Crystal, Space group, System, Method, Remark, Smallest titanium–nitrogen separation at maximum stress between atoms that were neighbours at zero strain [Å], d_max(Ti–N) at peak stress over pairs that are neighbors at zero strain [Å]
TiN, Fm-3m, in hydrostatic tension, r²SCAN, "run without spin, though a magnetic state lies lower at the highest stress; past the first instability in r2SCAN", 2.45, 2.45